[r²SCAN] (100) spinel Co₃S₄ surface, outermost layer a half layer of Co, subsurface 2 S: moment within spheres of topmost atoms (Co) = 1.81 μB
[r²SCAN] (100) ErB₂C₂ surface (space group P4/mbm), outermost layer a half layer of Er, subsurface B: work function = 2.33 eV
[HSE06] (010) CuPt₂S₄ surface (space group P2/m), outermost layer Cu₂S₂, subsurface Pt, from the bulk band edges: ionization energy = 6.34 eV
[r²SCAN with HSE06 band edges] M'-LuTaO4 (space group P2/c), Lu vacancy (remark: further charges may be stable): transition level above valence band (-2/-3) = 1.57 eV, transition level below conduction band (-2/-3) = 4.18 eV
[r²SCAN] Sr2InTaO6 (space group C2/m), neutral Sr vacancy, Sr-rich: formation energy = 9.79 eV
[r²SCAN+U] (100) In₂TiO₃ surface (space group Pnma), outermost layer O, subsurface O and In, from the bulk band edges: ionization energy = 4.92 eV
[r²SCAN with HSE06 band edges] HfZrO4 (space group P-4m2): p type limit above valence band = 1.91 eV
[HSE06] Ti(SeO3)2 (space group P21/c), V on Ti's site: transition level above valence band (+1/0) = 1.35 eV, transition level below conduction band (+1/0) = 2.68 eV, transition level above valence band (0/-1) = 2.48 eV, transition level below conduction band (0/-1) = 1.55 eV
[r²SCAN+U+rVV10] CoBr₂ (space group P3̄m1): exfoliation energy = 13.9 meV/Å², exfoliation energy = 56 meV/atom, layer ionisation energy = 7.05 eV, layer electron affinity = 4.39 eV
[r²SCAN] (010) La₂Zn₂O₅ surface (space group Pnma), outermost layer O, subsurface La, from the bulk band edges: electron affinity = 0.85 eV
[r²SCAN+rVV10] (112̄0) SrAs surface (space group P6̄2m), outermost layer Sr, subsurface 2 Sr and 6 As and, on the other side, outermost layer 2 Sr, subsurface Sr and 6 As: mean surface energy = 0.80 J/m², filled surface states above valence top = 0.11 eV, mean tensile surface stress averaged over directions = 0.3 N/m
[r²SCAN with HSE06 band edges] tetrabasic lead sulfate (Pb₅O₄(SO₄)), Pb interstitial (Pbᵢ), at the defect's most favorable μ limit (remark: further charges may be stable): formation energy with Fermi level in mid gap = 1.72 eV